DFT results

r²SCAN predicts that Zn2InO2(BO3) (Pbam) has a mean surface energy of the equilibrium shape of 1.05 J/m², a share of the equilibrium shape on its main form of face of 30 %, a flatness of the equilibrium shape of 1.39, an elongation of the equilibrium shape of 1.37, a sphericity of the equilibrium shape of 0.86 and a formation energy of a 5 nm particle of -1.859 eV per atom. GGA-PBEsol predicts that CsV14S4 (P4/mmm) has a mean surface energy of the equilibrium shape of 0.61 J/m², a share of the equilibrium shape on its main form of face of 73 %, a flatness of the equilibrium shape of 5.16, an elongation of the equilibrium shape of 1, a sphericity of the equilibrium shape of 0.60 and a formation energy of a 5 nm particle of -0.381 eV per atom. r2SCAN+D4 predicts that Bi4PtTe3 (R-3m) has a mean surface energy of the equilibrium shape of 0.38 J/m², a share of the equilibrium shape on its main form of face of 40 %, a flatness of the equilibrium shape of 2.1, an elongation of the equilibrium shape of 1, a sphericity of the equilibrium shape of 0.83 and a formation energy of a 5 nm particle of -0.137 eV per atom. r²SCAN gives CsLi3Pt8Al16 (R-3m) a mean surface energy of the equilibrium shape of 0.67 J/m², a share of the equilibrium shape on its main form of face of 62 %, a flatness of the equilibrium shape of 3.26, an elongation of the equilibrium shape of 1, a sphericity of the equilibrium shape of 0.72 and a formation energy of a 5 nm particle of -0.765 eV per atom. r²SCAN predicts that KTaB2O6 (Pna21) has a mean surface energy of the equilibrium shape of 0.74 J/m². GGA-PBEsol gives TiCd2 (P-3m1) (face: (0 0 1)) a mean surface energy of the equilibrium shape of 0.87 J/m², a share of the equilibrium shape on its main form of face of 61 %, a flatness of the equilibrium shape of 1, an elongation of the equilibrium shape of 1.12, a sphericity of the equilibrium shape of 0.90 and a formation energy of a 5 nm particle of 0.196 eV per atom. r2SCAN+rVV10 gives Ta13W6Pb (I4/mmm) a mean surface energy of the equilibrium shape of 0.95 J/m², a share of the equilibrium shape on its main form of face of 79 %, a flatness of the equilibrium shape of 6.89, an elongation of the equilibrium shape of 1, a sphericity of the equilibrium shape of 0.52 and a formation energy of a 5 nm particle of 0.204 eV per atom. r²SCAN gives HfTa2WPbB4 (Immm) a mean surface energy of the equilibrium shape of 0.51 J/m², a share of the equilibrium shape on its main form of face of 85 %, a flatness of the equilibrium shape of 10.15, an elongation of the equilibrium shape of 1.14 and a sphericity of the equilibrium shape of 0.42. r²SCAN gives MgNb3O6 (P6322) (remark: with most of the surface rearranged) a mean surface energy of the equilibrium shape of 1.40 J/m², a share of the equilibrium shape on its main form of face of 45 %, a flatness of the equilibrium shape of 1.25, an elongation of the equilibrium shape of 1, a sphericity of the equilibrium shape of 0.94 and a formation energy of a 5 nm particle of -2.578 eV per atom. r²SCAN gives rhombohedral LaGaO3 (R-3c) a mean surface energy of the equilibrium shape of 1.22 J/m², a share of the equilibrium shape on its main form of face of 42 %, a flatness of the equilibrium shape of 1, an elongation of the equilibrium shape of 1.02, a sphericity of the equilibrium shape of 0.94 and a formation energy of a 5 nm particle of -2.851 eV per atom. r²SCAN gives OsO2 (P42/mnm) (face: (0 0 1)) a mean surface energy of the equilibrium shape of 1.70 J/m², a share of the equilibrium shape on its main form of face of 33 %, a flatness of the equilibrium shape of 1.05, an elongation of the equilibrium shape of 1, a sphericity of the equilibrium shape of 0.95 and a formation energy of a 5 nm particle of -0.906 eV per atom. r²SCAN gives Li2Ti3Si3C (P63/mcm) (face: (0 0 1)) a mean surface energy of the equilibrium shape of 1.46 J/m², a share of the equilibrium shape on its main form of face of 57 %, a flatness of the equilibrium shape of 1, an elongation of the equilibrium shape of 1.12, a sphericity of the equilibrium shape of 0.93 and a formation energy of a 5 nm particle of -0.404 eV per atom. r²SCAN gives La2ScZrN4 (P2/m) a mean surface energy of the equilibrium shape of 0.85 J/m², a flatness of the equilibrium shape of 1, an elongation of the equilibrium shape of 1.04, a sphericity of the equilibrium shape of 0.81 and a formation energy of a 5 nm particle of -1.617 eV per atom. r²SCAN gives Li2CoN (P4/mmm) a mean surface energy of the equilibrium shape of 0.88 J/m², a share of the equilibrium shape on its main form of face of 60 %, a flatness of the equilibrium shape of 1, an elongation of the equilibrium shape of 1.68, a sphericity of the equilibrium shape of 0.87 and a formation energy of a 5 nm particle of -0.236 eV per atom. r²SCAN gives Ta3Al2C (P4132) a mean surface energy of the equilibrium shape of 2.59 J/m², a flatness of the equilibrium shape of 1, an elongation of the equilibrium shape of 1, a sphericity of the equilibrium shape of 0.98 and a formation energy of a 5 nm particle of -0.239 eV per atom. r2SCAN+rVV10 predicts that Ca2MgCo2Si2 (I4/mmm) has a mean surface energy of the equilibrium shape of 1.21 J/m², a share of the equilibrium shape on its main form of face of 32 %, a flatness of the equilibrium shape of 1.69, an elongation of the equilibrium shape of 1, a sphericity of the equilibrium shape of 0.91 and a formation energy of a 5 nm particle of -0.240 eV per atom. GGA-PBEsol predicts that NaSr2Si2PN6 (P21/c) has a mean surface energy of the equilibrium shape of 0.61 J/m², a share of the equilibrium shape on its main form of face of 72 %, a flatness of the equilibrium shape of 5.22, an elongation of the equilibrium shape of 1.01, a sphericity of the equilibrium shape of 0.60 and a formation energy of a 5 nm particle of -0.978 eV per atom. As measured, Si (Fd-3m) has a surface energy of 1.23 J/m² ({111} implied). r²SCAN predicts that 9R-Si (R-3m) has a mean surface energy of the equilibrium shape of 1.58 J/m², a share of the equilibrium shape on its main form of face of 15 %, a flatness of the equilibrium shape of 1, an elongation of the equilibrium shape of 1.2, a sphericity of the equilibrium shape of 0.97 and a formation energy of a 5 nm particle of 0.252 eV per atom. GGA-PBEsol gives Ir8Pd3Hg3CdGa3Al6 (Pmm2) a mean surface energy of the equilibrium shape of 0.87 J/m², a share of the equilibrium shape on its main form of face of 63 %, a flatness of the equilibrium shape of 3.35, an elongation of the equilibrium shape of 1.01, a sphericity of the equilibrium shape of 0.70 and a formation energy of a 5 nm particle of -0.504 eV per atom. r2SCAN+rVV10 predicts that Cs2Yb6Au2SnSb3 (P4mm) has a mean surface energy of the equilibrium shape of 0.38 J/m², a share of the equilibrium shape on its main form of face of 63 %, a flatness of the equilibrium shape of 3.88, an elongation of the equilibrium shape of 1, a sphericity of the equilibrium shape of 0.69 and a formation energy of a 5 nm particle of -0.820 eV per atom. r2SCAN+rVV10 predicts that RbSeS (P-1) has a mean surface energy of the equilibrium shape of 0.23 J/m², a share of the equilibrium shape on its main form of face of 21 %, a flatness of the equilibrium shape of 1.12, an elongation of the equilibrium shape of 1.08, a sphericity of the equilibrium shape of 0.92 and a formation energy of a 5 nm particle of -0.730 eV per atom. r2SCAN+rVV10 gives BaSe3S4 (P-1) a mean surface energy of the equilibrium shape of 0.29 J/m², a share of the equilibrium shape on its main form of face of 14 %, a flatness of the equilibrium shape of 1.14, an elongation of the equilibrium shape of 1.29, a sphericity of the equilibrium shape of 0.92 and a formation energy of a 5 nm particle of -0.542 eV per atom. r2SCAN+rVV10 predicts that Li3Zn4GaAl2Si10S10 (C2/m) has a mean surface energy of the equilibrium shape of 0.61 J/m², a share of the equilibrium shape on its main form of face of 60 %, a flatness of the equilibrium shape of 2.77 and a formation energy of a 5 nm particle of -0.642 eV per atom. r²SCAN gives Ti2CO (Fd-3m) a mean surface energy of the equilibrium shape of 1.71 J/m², a flatness of the equilibrium shape of 1, an elongation of the equilibrium shape of 1 and a formation energy of a 5 nm particle of -1.804 eV per atom.